{"compound": "orthorhombic PtF4 (platinum tetrafluoride)", "space_group": "Fdd2", "method": "r2SCAN+rVV10//rev-vdW-DF2", "remark": "not checked against measurements; has imaginary modes", "free energy of formation at 200 °C from solid platinum and F2 gas at 1 bar, with harmonic phonons [eV atom⁻¹]": -1.125, "free energy of formation at 300 °C from solid platinum and F2 gas at 1 bar, with harmonic phonons [eV atom⁻¹]": -1.060, "free energy of formation at 400 °C from solid platinum and F2 gas at 1 bar, with harmonic phonons [eV atom⁻¹]": -0.996}
{"compound": "cubic nickel diphosphide", "space_group": "Pa-3", "method": "rev-vdW-DF2", "remark": "not checked against measurements", "free energy of formation from the elements (solid Ni + black phosphorus) at 200 °C, harmonic approximation [eV atom⁻¹]": -0.400, "free energy of formation from the elements (solid Ni + black phosphorus) at 300 °C, harmonic approximation [eV atom⁻¹]": -0.395, "free energy of formation from the elements (solid Ni + black phosphorus) at 400 °C, harmonic approximation [eV atom⁻¹]": -0.389}
{"compound": "NiAs-type vanadium phosphide", "method": "r2SCAN+rVV10//rev-vdW-DF2", "remark": "not checked against measurements", "free energy of formation from the elements (solid V + black phosphorus) at 200 °C, harmonic approximation [eV atom⁻¹]": -0.868, "free energy of formation from the elements (solid V + black phosphorus) at 300 °C, harmonic approximation [eV atom⁻¹]": -0.860, "free energy of formation from the elements (solid V + black phosphorus) at 400 °C, harmonic approximation [eV atom⁻¹]": -0.851}